With r2SCAN+rVV10, we obtain for the reaction O-H* + Si2Cl6 + H2O → O-Si(SiCl3)Cl2* + HCl + H2O (first ligand exchange; SiCl3 = trichlorosilyl) on (101)-oriented alpha-cristobalite SiO2 with a silanol number of 4.9 OH/nm2 (all single silanols) (1.63 nm² cell) a new Si-O bond length in the product of 1.60 angstrom.
With r2SCAN+rVV10, we obtain for the reaction O-H* + Si(NMe2)4 → O-Si(NMe2)3* + HNMe2 (first ligand exchange) on hydroxylated Al2O3(0001) of the α phase, with 15.3 bridging OH groups per nm² (1.37 nm² cell) a new Si-O bond length in the product of 1.63 angstrom.